Within BLYP, hcp Sr (remark: doubtful: the pseudopotential, basis or grid may have caused an error) is found to have an E − E$_{fcc}$ of -0.96 meV atom⁻¹.
Within r²SCAN+SOC, Au [R$\bar{3}$m] (remark: doubtful: it includes the strain energy of another functional's geometry) is found to have an E − E$_{fcc}$ of 0.32 meV atom⁻¹.
Within MEAM (force field), Pt [Cmcm] (remark: doubtful) is found to have an E − E$_{fcc}$ of 22.32 meV atom⁻¹.
Ir [R$\bar{3}$m] was studied in GFN1-xTB (tight binding), where its E − E$_{fcc}$ equals 32.43 meV atom⁻¹.
bcc Al was studied in HSEsol (remark: doubtful: it includes the strain energy of another functional's geometry), where its E − E$_{fcc}$ equals 109.7 meV atom⁻¹.
Cu [Im-3m] was studied in vdW-DF-cx (remark: doubtful), where its E − E$_{fcc}$ equals 30.60 meV atom⁻¹.
dhcp Pd [P6$_{3}$/mmc] was studied in MACE-MPA-0 (machine-learned potential), where its E − E$_{fcc}$ equals 9.51 meV atom⁻¹.